r²SCAN gives an orthorhombic Si5O4N4(010) slab (space group Pmc21) an ionisation energy of 6.91 eV.